DFT results

| crystal | symmetry | system | functional | remark | result |
|---|---|---|---|---|---|
| LaScAl2O6 | I-42m | - | SevenNet-l3i5 (machine-learned potential) | - | V/N 10.4 A^3/atom |
| VTiGe2 | Immm | - | DFT (PBE) | - | ρ 6.596 g cm⁻³; mean nearest-neighbour distance 2.577 Å; a-axis lattice constant 3.550 Å; b lattice parameter 4.605 Å; cell parameter along the c axis 7.517 Å; mean V-site bond distance (CN = 12) 2.821 Å |
| HfPtS2Se2 | - | nanosheet | PBE0@PBE | - | calculated band-gap energy 1.92 eV |
| Pt4Ni4Pd3Si5 | Pm, monoclinic | +2.25% [010]/[001] shear strain | DFT (r2SCAN) | - | electronic density of states near the Fermi level (within about 0.4 eV) 0.456 states/eV per atom |
| Ni2SeO | P4/mmm, tetragonal | at 2.5 GPa | PET-OMat-S (machine-learned potential) | - | V/N 13.5 A^3/atom |
| cubic SrTiO3 | Pm-3m | - | SevenNet-0 (machine-learned potential) | - | energy difference ΔE with respect to the P63/mmc phase -37.56 meV atom⁻¹ |
| Hf2TiMoSi2 | P2_1/m, monoclinic | +2.4% (010) biaxial strain | DFT (PBE) | - | V/N 17.3 A^3/atom |
| CdCu3O4 | Pm, monoclinic | +3.6% (001) biaxial strain | DFT (PBEsol) | doubtful | total energy per atom referenced to zero strain 11.40 meV atom⁻¹ |